DFT results

We ran MACE-MPA-0 (machine-learned potential) on Zr2PtNiGe2 (R3m) and found that its arithmetic mean of the Voigt and Reuss shear moduli is 61.22 GPa, its E_Hill is 163.0 GPa, its elastic modulus C11 is 242.2 GPa, its elastic modulus C12 is 122.8 GPa, its elastic modulus C13 is 112.5 GPa and its elastic modulus C33 is 271.1 GPa.
When RaSnCl3F3 (P1) is calculated with DFT (PBEsol), the K0 is 18 GPa.
When CsCdP (P-6m2) is calculated with PET-OMat-S (machine-learned potential), the elastic modulus C44 is 10.22 GPa, the Poisson's ratio (Voigt–Reuss–Hill average) is 0.221, the aggregate compressional wave velocity VP is 3.249 km s⁻¹, the polycrystalline shear wave velocity is 1.944 km s⁻¹ and the Debye characteristic temperature from elastic data is 198.3 K.
When Ga3AlP2Sb2 (R3m) ([11-20] axis strained uniaxially by +1.2%) is calculated with hybrid DFT (HSE06), the calculated E_gap is 0.2 eV.
When Mg3Y2Mn (P4/mmm) is calculated with rMS-RPBEl (remark: doubtful: it relaxed to a cell whose proportions differ from the given one's by over 8%), the magnetic moment is 0.7 μ_B/atom.
We ran r²SCAN+D3(BJ)+SOC on Nb2C (Pnnm) and found that its V/N is 14 Å3/atom.
When Si2Te (Cmcm) (under an applied pressure of 2 GPa) is calculated with r²SCAN+rVV10, the V/N is 25 Å3/atom.
When CdPbGeO4 (Pmc21) (biaxial ε∥ = +1.6%, (100) plane) is calculated with DFT (PBEsol), the mean density of states in a window of roughly ±0.4 eV centred on EF is 0.133 states/eV per atom, the elastic strain energy is 2.101 meV per atom and the avg. in-plane stress (+ = tension) is 1.548 GPa.
When MgAl2Se4 spinel is calculated with DFT (PBEsol), the elastic modulus C44 is 43.85 GPa, the Poisson's ratio (Voigt–Reuss–Hill average) is 0.321, the aggregate compressional wave velocity VP is 4.956 km s⁻¹, the polycrystalline shear wave velocity is 2.547 km s⁻¹ and the Debye characteristic temperature from elastic data is 302.8 K.
We ran DFT (PBEsol) on GdSeF (P4/nmm) and found that its magnetic moment is 2.3 μ_B/atom.
When ordered Sc0.5In0.5N (R3m) is calculated with DFT-LDA, the me* is 0.22 m_0.
When ZnIn2Se4 (P-42m) is calculated with r²SCAN+D4, the calculated E_gap is 1.4 eV. When ZnIn2Se4 (thiogallate, I-4) is measured, the band gap is 1.74 eV (300 K, indirect, optical).
We ran optB86b-vdW on Zr3Ru3Ir3AlIn2 (Imm2) and found that its mean density of states in a window of roughly ±0.4 eV centred on EF is 0.215 states/eV per atom.
When double perovskite Sr2AlNbO6 ([110] axis strained uniaxially by -0.8%) is calculated with DFT (r2SCAN), the elastic strain energy is 0.709 meV per atom and the uniaxial stress (tension positive) is -2.415 GPa.
When hawleyite (CdS) (+4.5% shear deformation between [001] and [110]) is calculated with PET-OMat-S (machine-learned potential), the elastic strain energy is 4.247 meV per atom and the shear stress is 1.152 GPa.
We ran DFT (r2SCAN) on ordered Cd0.4Zn0.6Te (I-4m2) (+3.6% shear deformation between [100] and [001]) and found that its elastic strain energy is 3.259 meV per atom and its shear stress is 0.932 GPa.
We ran DFT (PBEsol) on GaAlB2P4 (Amm2) (remark: without LO-TO splitting) and found that its highest-frequency Γ mode without LO–TO splitting is 671 cm^-1.
We ran DFT (r2SCAN) on AgZn2GaSe4 (I-42m) and found that its V/N is 24 Å3/atom.
When BaAuMg2Si (I4mm) is calculated with DFT (PBEsol), the K0 is 55 GPa.
When Li2InRhO4 (P2/m) is calculated with SevenNet-0 (machine-learned potential) (remark: without LO-TO splitting), the highest-frequency Γ mode without LO–TO splitting is 464 cm^-1.
When CsZnP (P63/mmc) is calculated with LAK, the me* is 0.39 m_0.
We ran rVV10 on Sc6Co4NiPd (I4/mmm) and found that its mean density of states in a window of roughly ±0.4 eV centred on EF is 0.540 states/eV per atom, its spin polarisation near the Fermi level is 16.46 % and its highest spin magnetic moment among all atomic sites is 0.749 Bohr magnetons.
When HfW3Se7Te (P3m1) is calculated with HSE06+D3(BJ), the enthalpy of formation is -0.7 eV atom⁻¹.
We ran DFT-LDA on YNiSi2 (Amm2) (remark: doubtful: it includes the strain energy of another functional's geometry) and found that its enthalpy of formation is -0.5 eV atom⁻¹.